Simulation summary

| formula | space group | functional | remark | result |
|---|---|---|---|---|
| CaIn2Te4 | Cccm | r²SCAN+rVV10 | - | B/G ratio 2.15; compressional wave velocity 2.95 km s⁻¹; transverse sound velocity 1.58 km s⁻¹; mean sound velocity v<sub>m</sub> 1.76 km s⁻¹; Debye temp. 162 K; minimum lattice thermal conductivity 0.32 W/m-K |
| rhombohedral YSc<sub>2</sub>Mg<sub>9</sub> | R-3m, #166 | r2SCAN | - | C<sub>11</sub> 85.4 GPa; C<sub>12</sub> 26.1 GPa; C<sub>13</sub> 24.4 GPa; C<sub>33</sub> 81.8 GPa; C<sub>44</sub> 29.0 GPa; C<sub>14</sub> 3.0 GPa |
| Ti2PdPt5 | Pbam | r2SCAN | - | Fermi-level DOS including spin-orbit effects 0.21 per eV per atom |
| tetragonal Sc<sub>2</sub>Hf<sub>2</sub>Sn<sub>2</sub>N | I4/mmm, #139 | r2SCAN | - | absolute value of the nuclear quadrupole coupling constant of nitrogen 1.39 MHz; position of the highest-frequency peak in the nitrogen NQR spectrum 1.05 MHz |
| Sr-celsian (strontium aluminosilicate) | C2/c, #15 | r2SCAN | - | energy offset between the first and second valence bands 0.00 eV |
| tetragonal ScMg<sub>2</sub>Zr<sub>2</sub> | I4/mmm, #139 | r2SCAN | - | V<sub>zz</sub>(Sc) 0.50 ×10²¹ V/m²; asymmetry parameter of the electric field gradient at Sc 0.00; absolute value of the nuclear quadrupole coupling constant of scandium 2.68 MHz; position of the highest-frequency peak in the scandium NQR spectrum 0.573 MHz; V<sub>zz</sub>(Mg) -0.03 ×10²¹ V/m²; V<sub>zz</sub>(Zr) 1.56 ×10²¹ V/m² |
| rhombohedral YInSe<sub>2</sub> | R-3m, #166 | r²SCAN+rVV10 | - | C<sub>11</sub> 77.9 GPa; C<sub>12</sub> 20.9 GPa; C<sub>13</sub> 27.6 GPa; C<sub>33</sub> 78.0 GPa; C<sub>44</sub> 26.7 GPa; C<sub>14</sub> 10.6 GPa |
| monoclinic V<sub>4</sub>Mo<sub>2</sub>Ga<sub>3</sub>C<sub>3</sub> | C2/c, #15 | r2SCAN | - | V<sub>zz</sub>(Mo) 2.36 ×10²¹ V/m²; asymmetry parameter of the electric field gradient at Mo 0.24; absolute value of the nuclear quadrupole coupling constant of molybdenum 1.26 MHz; position of the highest-frequency peak in the molybdenum NQR spectrum 0.372 MHz |
| trigonal AlSiS<sub>3</sub> | P-31m, #162 | r²SCAN+rVV10 | - | formation energy per atom -0.9 eV per atom |
| monoclinic Tl<sub>3</sub>NdTm<sub>2</sub>Se<sub>6</sub> | C2/m, #12 | r²SCAN+rVV10 shifted to the HSE06 gap | 4f levels left out | theoretical absorption onset relative to the band gap 1.10 eV; E<sub>onset</sub> (direct absorption, α = 10/μm) 3.37 eV; direct optical absorption coefficient α at λ = 589 nm 0.037 per μm; ideal solar cell efficiency for a 0.5 μm thick absorber with direct absorption only 4.6 % |
| tetragonal La<sub>2</sub>Ir<sub>4</sub>SnSi<sub>3</sub> | P-4m2, #115 | r2SCAN | - | La 5d orbital occupancy per atom 2.2; La 5d-band center vs. E<sub>F</sub> (occupied states) -3.00 eV; La 4f orbital occupancy per atom 0.2; La 4f-band center vs. E<sub>F</sub> (occupied states) -2.11 eV; Ir 5d orbital occupancy per atom 8.1; Ir 5d-band center vs. E<sub>F</sub> (occupied states) -3.16 eV |
| cubic NiPdF<sub>6</sub> | Fm-3m, #225 | r²SCAN+U | - | n-type DOS effective mass 2.6 m_e; CB effective density of states at 300 K 1.1e+20 cm⁻³; energy separation to the next conduction band of the same spin 0.45 eV; m<sub>h</sub>* 12 m_e; hole DOS effective mass 30 m_e; valence-band effective DOS at 300 K 4.1e+21 cm⁻³ |
| monoclinic K<sub>6</sub>H<sub>2</sub>ICl<sub>3</sub> | C2/m, #12 | r²SCAN+rVV10 | - | energy above the ground-state hull 50 meV atom⁻¹; energy of cohesion 2.78 eV per atom; crystal density 2.11 g/cm³; formation energy per atom including spin-orbit coupling -1.477 eV per atom |
| triclinic C<sub>24</sub>H<sub>42</sub>As<sub>2</sub>Br<sub>2</sub>Pd | P-1, #2 | r²SCAN+rVV10 | - | mean atomic volume 9 Å³/atom |
| Mg4Pd5Zn | P4/mmm | r2SCAN | - | reflectance trough wavelength 400 nm; reflectivity at the dip 44 % |
| tetragonal Ti<sub>2</sub>P | I4/mmm, #139 | r2SCAN | - | nearest-neighbour bond length d(Ti–P) 2.53 Å; nearest-neighbour Ti–Ti distance 2.53 Å |
| orthorhombic La<sub>2</sub>Rh<sub>2</sub>Sn | Immm, #71 | r2SCAN | - | mean atomic volume 23 Å³/atom |
| Nb2AuC | R-3m | r2SCAN | - | shear elastic modulus 88.5 GPa; elastic modulus 232 GPa; Poisson's ratio ν 0.31; crystal density 10.9 g/cm³; bulk modulus 200 GPa; A^U 0.71 |
| MnFeB | Pnma | r2SCAN | - | unscreened plasma frequency 3.90 eV; Fermi-surface rms average of v<sub>F</sub> 3.88 ×10⁵ m/s; figure of merit ρ<sub>0λ</sub> 13.1 ×10⁻¹⁶ Ω m²; ω<sub>p</sub>,min 3.53 eV; maximum plasma energy ħω_p 4.30 eV; product of resistivity and electron mean free path along the most favourable axis 10.4 ×10⁻¹⁶ Ω m² |
| trigonal RbNiRhCl<sub>6</sub> | P312, #149 | r²SCAN+U+rVV10 | - | effective mass of holes in the a–b plane 8.8 m_e; c-axis hole effective mass 13 m_e |
| orthorhombic Cu<sub>2</sub>MnSe<sub>4</sub> | Imma, #74 | r2SCAN | - | net magnetization 0.4 μ_B/atom |
| Cs3ZrOF5 | I4mm | r²SCAN shifted to the HSE06 gap | - | E<sub>onset</sub> (direct absorption, α = 1/μm) 6.67 eV; theoretical absorption onset relative to the band gap 0.66 eV; E<sub>onset</sub> (direct absorption, α = 10/μm) 7.44 eV; direct optical absorption coefficient α at λ = 589 nm 0.00 per μm; ideal solar cell efficiency for a 0.5 μm thick absorber with direct absorption only 0.0 % |
| hexagonal Y<sub>3</sub>RuIn<sub>5</sub> | P-62m, #189 | r2SCAN | - | imaginary part of the dielectric constant due to interband transitions at 3 eV 17; imaginary part of the dielectric constant due to interband transitions at 5 eV 8.6 |
| YCu4Au3O12 | Im-3 | r²SCAN shifted to the HSE06 gap | - | direct optical absorption coefficient α at λ = 589 nm 0.039 per μm; ideal solar cell efficiency for a 0.5 μm thick absorber with direct absorption only 17.6 % |
| orthorhombic Ag<sub>5</sub>Zn<sub>2</sub>Al | Pbam, #55 | r2SCAN | - | partial DOS of Ag 4d states at E<sub>F</sub> per eV and Ag atom 0.040; partial DOS of Zn 3d states at E<sub>F</sub> per eV and Zn atom 0.005; partial DOS of Al 3p states at E<sub>F</sub> per eV and Al atom 0.44 |
| CaMnFeC2 | I-4m2 | r2SCAN | - | formation energy per atom 0.0 eV per atom |
| double perovskite Ca<sub>2</sub>MgIrO<sub>6</sub> | - | r2SCAN | - | nearest-neighbour bond length d(Ir–O) 1.93 Å; nearest-neighbour bond length d(Mg–O) 2.04 Å; nearest-neighbour bond length d(Ca–O) 2.32 Å |
| monoclinic CuPtF<sub>6</sub> | Cc, #9 | r2SCAN | - | electron mass 16° off the [101] direction 6.7 m_e; effective mass of electrons along the crystallographic b axis 18 m_e; electron mass 18° off the [10−1] direction 20 m_e |
| tetragonal V<sub>5</sub>Mn<sub>4</sub>Co | P4/mmm, #123 | r2SCAN | - | real part of the dielectric function at 633 nm 6.7; imaginary part of the dielectric constant at a wavelength of 633 nm 20 |
| RbTbMo2O8 | P-3m1 | r2SCAN | 4f levels left out | energy above the ground-state hull 25 meV atom⁻¹; crystal density 3.91 g/cm³ |
| tetragonal protactinium diantimonide | P4/nmm, #129 | r²SCAN+rVV10 | - | net magnetization 0.0 μ_B/atom |
| tetragonal BaEu<sub>2</sub>Ti<sub>2</sub>O<sub>7</sub> | I4/mmm, #139 | r2SCAN | - | effective mass of electrons in the (001) plane 1.8 m_e; electron effective mass m<sub>e</sub>* along the c direction 14 m_e |